When LaIr$_{4}$Zn$_{8}$ (C2/m) is calculated with r2SCAN meta-GGA, the cell parameter a is 10.25 Å, the b lattice parameter is 8.605 Å and the c-axis length is 5.588 Å.
When BaBi$_{2}$S$_{6}$ (C2/m) is calculated with HSE06 hybrid DFT, the cell parameter a is 6.693 Å, the c-axis length is 6.941 Å, the density is 4.610 g/cm3, the average distance from each atom to its closest neighbor is 2.666 Å and the average distance between Ba and its 6 nearest neighbours is 3.198 Å.
We ran r2SCAN meta-GGA on a N$_\text{S}$ center in Sc$_{4}$S (R$\bar{3}$m) (1-in-7 replacement) and found that its cell parameter a is 3.418 Å, its c-axis length is 33.30 Å, its average distance from the impurity site to the 6 nearest atoms is 2.285 Å and its relative variation of the volume per atom is -1.635 %.
When chalcopyrite silver indium ditelluride is calculated with r2SCAN meta-GGA, the cell parameter a is 6.515 Å, the c-axis length is 12.84 Å, the density is 5.825 g/cm3, the average distance from each atom to its closest neighbor is 2.801 Å and the average distance between Te and its 4 nearest neighbours is 2.807 Å. When it is measured, a = 6.419, c = 12.58 Å (chalcopyrite) and the density is 6.12 g/cm³ (chalcopyrite, X-ray).
We ran r2SCAN meta-GGA on an Ag$_\text{Ni}$ center (next to 4 Co, 4 Fe and 4 Ni) in MnFeCo$_{2}$Ni$_{4}$ (P4mm) (1-in-16 replacement) and found that its cell parameter a is 3.523 Å, its c-axis length is 7.286 Å, its average distance from the impurity site to the 12 nearest atoms is 2.572 Å and its relative variation of the volume per atom is 1.952 %.
We ran DFT (PBEsol) on a Te$_\text{Ta}$ center (site 2 of 2) in SrTa$_{4}$O$_{11}$ (P6$_{3}$22) (1-in-8 replacement) and found that its cell parameter a is 6.314 Å, its c-axis length is 12.34 Å, its average distance from the impurity site to the 6 nearest atoms is 2.052 Å and its relative variation of the volume per atom is 1.209 %.
We ran r2SCAN meta-GGA on HfTi$_{6}$Sn$_{4}$ (R$\bar{3}$m) and found that its cell parameter a is 5.693 Å, its c-axis length is 22.48 Å, its density is 7.423 g/cm3, its average distance from each atom to its closest neighbor is 2.809 Å and its shortest interatomic distance is 2.779 Å.
When an In$_\text{Sn}$ center (next to 3 Ge and 1 Si) in SnGe$_{4}$Si (Pm) (1-in-4 replacement) is calculated with r2SCAN meta-GGA, the cell parameter a is 7.098 Å, the b lattice parameter is 4.050 Å, the c-axis length is 10.08 Å, the average distance from the impurity site to the 4 nearest atoms is 2.584 Å and the relative variation of the volume per atom is -0.181 %.